Calculated properties

V3Cr (space group P4/mmm) (using the Ta3Cr cell parameters) was studied in SevenNet-l3i5 (machine-learned potential) (remark: without LO-TO splitting), where its maximum zone-center phonon frequency (no LO-TO splitting) equals 147 1/cm.